| formula | case | method | remark | segregation energy from its most stable site in bulk Ru (negative if bound) [eV] |
|---|---|---|---|---|
| H atom in an interstitial site of the asymmetric 70° (10 -6 -4 1)/(8 -6 -2 -9) GB in hcp Ru | site ranked 14 of 112 from the most stable by a learned potential, 0.99 solute atoms per nm² | RPBE | not checked against measurements | -0.25 |